First-principles data

| formula | space group | method | result |
|---|---|---|---|
| 6H-perovskite NaBa$_3$Ru$_2$O$_9$ | - | r²SCAN | formation energy per atom -2.12 eV/atom |
| Zr$_4$RhGa | I422 | r²SCAN | ħω_p (intraband, unscreened) 3.09 eV; smallest principal Drude plasma energy ħω_p 2.27 eV; lowest-energy plasmon 16.59 eV; plasmonic quality factor −ε$_1$/ε$_2$ at 633 nm 0.37; fraction of incident sunlight absorbed by an opaque specimen 36 %; luminous transmittance of a 10 nm thick film 26 % |